dissociative electron attachment to gas-phase SbO₂F yielding F⁻ and SbO₂ by CCSD(T)//ωB97X-D3(BJ) (remark: not checked against measurements) → minimum energy thermochemically required for the reaction at 0 K 0.57 eV
dissociative ionization of gaseous Ni(CO)₂(OH₂) by electron impact to give Ni(CO)(OH₂) + CO⁺ + 2 e⁻ by B2GP-PLYP-D3(BJ)//ωB97X-D3(BJ) (remark: not checked against measurements) → minimum energy thermochemically required for the reaction at 0 K 15.54 eV
dissociative ionization of gaseous ReOCl₂ into ReCl₂ + O⁺ + 2 e⁻ by electron impact by CCSD(T)//ωB97X-D3(BJ) (remark: not checked against measurements; a large triples correction) → minimum energy thermochemically required for the reaction at 0 K 19.96 eV
gas-phase ion-pair dissociation e⁻ + RuF₂(CO) → RuF(CO)⁺ + F⁻ + e⁻ by ωB97M-V//ωB97X-D3(BJ) (remark: not checked against measurements; a ground state's spin is unsure) → minimum energy thermochemically required for the reaction at 0 K 9.53 eV